| Formula | Case | Functional | Remark | Result |
|---|---|---|---|---|
| gaseous InMe(nPr) | name: methyl(propyl)indium | ωB97M-V without VV10//ωB97X-D3(BJ) | not checked against measurements | mean static electronic polarizability volume α′ 15.3 Å3 |
| gas-phase dissociation Si(OH)2(OMe)2⁺ → Si(OH)2(OMe)⁺ + OCH3 | - | ωB97M-V//ωB97X-D3(BJ) | not checked against measurements | D(0 K) 1.90 eV |